First-principles data

Q: What does vdW-DF give for Ir3RhO8 in Cmmm (+2% biaxial (001) strain at constant perpendicular cell length)?
A: The density of states within about 0.4 eV of the Fermi level is 0.558 states/eV per atom, the energy relative to the unstrained cell is 13.20 meV/atom and the mean in-plane stress, positive in tension is 8.976 GPa.

Q: What does DFT-PBE give for FeTa3S6 in P6_322 (alternating spin-up and spin-down (0001) planes)?
A: The density of states within about 0.4 eV of the Fermi level is 0.375 states/eV per atom, the largest spin moment on one atom is 0.652 μB and the energy relative to the ferromagnetic start is -12.42 meV per Fe atom.

Q: What does DFT-r2SCAN give for VMn3Li2O8 in R-3m?
A: The density of states within about 0.4 eV of the Fermi level is 0.393 states/eV per atom, the spin polarisation near the Fermi level is 53.80 % and the largest spin moment on one atom is 3.169 μB.

Task: estimate the revTPSS result for In4Cu7Ni in P-3m1 (pressure: 4 GPa).
Answer: density of states within about 0.4 eV of the Fermi level 0.259 states/eV per atom

Task: estimate the RPBE result for W2GeSi3 in Pm (+1.5% uniaxial strain along [001]).
Answer: density of states within about 0.4 eV of the Fermi level 0.156 states/eV per atom

Q: What does DFT-PBEsol give for CoMnS in P4/nmm?
A: The density of states within about 0.4 eV of the Fermi level is 0.719 states/eV per atom, the spin polarisation near the Fermi level is -10.51 % and the largest spin moment on one atom is 3.310 μB.

Q: What does DFT-PBEsol give for Mo3TaS6Se2 in Pm (remark: doubtful)?
A: The density of states within about 0.4 eV of the Fermi level is 0.255 states/eV per atom.

Q: What does DFT-PBEsol give for VNbO4 in I4_1md?
A: The density of states within about 0.4 eV of the Fermi level is 0.407 states/eV per atom, the spin polarisation near the Fermi level is 75.53 % and the largest spin moment on one atom is 1.285 μB.

Q: What does DFT-PBE give for Al2ZnNi2Fe in Pm (uniaxially strained by +1% along [001])?
A: The density of states within about 0.4 eV of the Fermi level is 0.623 states/eV per atom, the spin polarisation near the Fermi level is -11.38 %, the largest spin moment on one atom is 0.829 μB, the energy relative to the unstrained cell is 0.682 meV/atom and the uniaxial stress, positive in tension is 1.707 GPa.

Q: What does SCAN give for Al6Ni5Pd in C2/m (+1.5% biaxial (010) strain at constant perpendicular cell length)?
A: The density of states within about 0.4 eV of the Fermi level is 0.408 states/eV per atom.

Q: What does DFT-PBEsol give for Hf3Si4C3Ge4 in R3m?
A: The density of states within about 0.4 eV of the Fermi level is 0.412 states/eV per atom.

Q: What does DFT-PBEsol give for Cu3Ba2LuO6 in P4/mmm (-2.4% equibiaxial strain in (001)) (remark: doubtful: the average over energy may be far from the value at the Fermi level itself, and can even change the other way)?
A: The density of states within about 0.4 eV of the Fermi level is 0.306 states/eV per atom.